Computed values

formula, space group, case, functional, remark, result
Ba2Mn3O5, Immm, -, PBEsol, -, density of electronic states g(E) within roughly 0.2 eV on either side of the Fermi level 0.244 states/eV per atom; degree of spin polarisation around EF 2.28 %; largest atomic spin magnetic moment 4.189 μ_B
NbPt5Zn2, I4/mmm, -, PBEsol, -, density of electronic states g(E) within roughly 0.2 eV on either side of the Fermi level 0.411 states/eV per atom
AgCu3Ga3, I4mm, on the lattice of AgCu3Al3, HSE06, doubtful, density of electronic states g(E) within roughly 0.2 eV on either side of the Fermi level 0.210 states/eV per atom
Si2C3, Imma, +1.6% biaxial strain in the (010) plane, HSE06+D3(BJ), "doubtful: the k-mesh, or the interpolation on it, may be too coarse", density of electronic states g(E) within roughly 0.2 eV on either side of the Fermi level 0.193 states/eV per atom
TaNb2S3Se3, P3m1, -, r2SCAN-L, -, density of electronic states g(E) within roughly 0.2 eV on either side of the Fermi level 0.634 states/eV per atom
CaCu3O4, Cmmm, -1.5% uniaxial strain along [010], optB88-vdW, -, density of electronic states g(E) within roughly 0.2 eV on either side of the Fermi level 0.301 states/eV per atom; degree of spin polarisation around EF -1.41 %; largest atomic spin magnetic moment 0.207 μ_B
HfTiAg, P4/nmm, -, vdW-DF, -, density of electronic states g(E) within roughly 0.2 eV on either side of the Fermi level 1.048 states/eV per atom
Cr3C2, Cmcm, -, LDA, -, density of electronic states g(E) within roughly 0.2 eV on either side of the Fermi level 0.733 states/eV per atom
Al3N2As, I-4m2, -, PBEsol, -, density of electronic states g(E) within roughly 0.2 eV on either side of the Fermi level 0.103 states/eV per atom; Hill shear modulus 50.27 GPa; Young's modulus (Voigt–Reuss–Hill average) 134.2 GPa; second-order elastic constant C11 213.8 GPa; second-order elastic constant C12 86.91 GPa; second-order elastic constant C13 124.6 GPa
CsCl-type CoGa, -, +1.2% uniaxial strain along [001], LDA, -, density of electronic states g(E) within roughly 0.2 eV on either side of the Fermi level 0.654 states/eV per atom; mean Fermi speed 2.811 10⁵ m/s; energy difference ΔE with respect to the unstrained lattice 0.089 meV atom⁻¹; tension-positive uniaxial stress 0.484 GPa
Y2PtZn, P4/mmm, on the lattice of Y2NiZn, r2SCAN+rVV10, -, density of electronic states g(E) within roughly 0.2 eV on either side of the Fermi level 0.528 states/eV per atom; mean Fermi speed 4.928 10⁵ m/s
Cr3Si-type V3Ge, -, +1% uniaxial strain along [110], HSE06, "doubtful: the cells may differ in a second way, such as a distortion that only some of them made, so their differences needn't come from the stated change", density of electronic states g(E) within roughly 0.2 eV on either side of the Fermi level 0.819 states/eV per atom; energy difference ΔE with respect to the unstrained lattice -0.959 meV atom⁻¹; tension-positive uniaxial stress 1.538 GPa
Fe7Co, Pmmm, -, r2SCAN, -, density of electronic states g(E) within roughly 0.2 eV on either side of the Fermi level 0.591 states/eV per atom; degree of spin polarisation around EF -55.52 %; largest atomic spin magnetic moment 2.903 μ_B; orbital contribution to the magnetic moment of the most magnetic element 0.047 μ_B
V5Mo3, P4/mmm, -, MS-B86bl, -, density of electronic states g(E) within roughly 0.2 eV on either side of the Fermi level 1.065 states/eV per atom
AlGa, R-3m, -, OFR2, -, density of electronic states g(E) within roughly 0.2 eV on either side of the Fermi level 0.387 states/eV per atom; mean Fermi speed 14.27 10⁵ m/s
Pt7Al, Fm-3m, at 2 GPa, r2SCAN+SOC, doubtful, density of electronic states g(E) within roughly 0.2 eV on either side of the Fermi level 0.933 states/eV per atom
SrAg2Si2, I4/mmm, -1% biaxial strain in the (001) plane, r2SCAN+D3(BJ), -, density of electronic states g(E) within roughly 0.2 eV on either side of the Fermi level 0.276 states/eV per atom
Ba2ScBiN6, P4/mmm, -, HISS, -, density of electronic states g(E) within roughly 0.2 eV on either side of the Fermi level 0.692 states/eV per atom
Ca2HfNbSe6, P4/mmm, on the lattice of Sr2HfNbSe6, SOGGA, -, density of electronic states g(E) within roughly 0.2 eV on either side of the Fermi level 0.342 states/eV per atom
CuSi, Immm, -, BEEF-vdW, -, density of electronic states g(E) within roughly 0.2 eV on either side of the Fermi level 0.258 states/eV per atom; mean Fermi speed 8.399 10⁵ m/s
Ba2Ag4CuGe3, P-4m2, -, r2SCAN, doubtful, density of electronic states g(E) within roughly 0.2 eV on either side of the Fermi level 0.404 states/eV per atom
Ce2Ir3PdSi4, P-4m2, at 7.5 GPa, HSE06, -, density of electronic states g(E) within roughly 0.2 eV on either side of the Fermi level 0.418 states/eV per atom; degree of spin polarisation around EF 6.43 %; largest atomic spin magnetic moment 0.918 μ_B
Pd6Cu2B, Fm-3m, +2% biaxial strain in the (001) plane, OFR2, -, density of electronic states g(E) within roughly 0.2 eV on either side of the Fermi level 0.557 states/eV per atom
Ga4NAs2P, R3m, at 7.5 GPa, HSE06, -, density of electronic states g(E) within roughly 0.2 eV on either side of the Fermi level 0.030 states/eV per atom